{"formula": "O vacancy decorated with H and F near the interface of amorphous HfO2 on amorphous InGa3Zn2O8", "case": "0.7 Å into the amorphous InGa3Zn2O8 from interface 1", "xc": "HISS", "remark": "one site in one model; a nearby site is lower; a lower state of another sort isn't counted; a lower structure may be missing; not checked against measurements", "binding energy (positive if bound) relative to a free H atom and a free F atom (charge +2 before and after) [eV]": 7.22, "binding energy (positive if bound) relative to a free H atom and a free F atom (Fermi level at the VBM of amorphous InGa3Zn2O8) [eV]": 7.22, "binding energy (positive if bound) relative to a free H atom and a free F atom (Fermi level at mid-gap of amorphous InGa3Zn2O8) [eV]": 7.22}
{"formula": "clean (001) surface of C54-type TiSi2", "case": "bis(tert-butylimido)bis(dimethylamido)molybdenum adsorbed, 1.57 nm² cell, gas at 10 Pa", "xc": "transition-state theory on optB88-vdW//r²SCAN+rVV10", "remark": "not checked against measurements; includes a rearrangement of the surface; the adsorbed molecule has a nearly broken bond; the slab has a lower form", "log10 of the equilibrium fractional coverage by the intact molecule at 250 °C, ignoring reactions": 0.0}